Calculated properties

Formula & System & Theory & μ(R = 0.25 Å) [D] & μ(R = 0.3 Å) [D] & μ(R = 0.35 Å) [D] & μ(R = 0.4 Å) [D] & μ(R = 0.45 Å) [D] & μ(R = 0.5 Å) [D] \\
\hline
isolated neutral Mg–Pt atom pair & sign convention: + for a positive Pt end, state: lowest found & scalar-relativistic r2SCAN & -1.41 & -2.78 & -2.69 & -0.89 & 3.53 & 1.03 \\